Crystal	System	Theory	Closest bonding distance of adsorbate O to surface Co [angstrom]	Largest O-H bond length change, adsorbed minus free molecule [angstrom]
H2O adsorbed on the clean Co(0001) surface	coverage 1.19 per nm², intact	r2SCAN+rVV10	2.17	0.007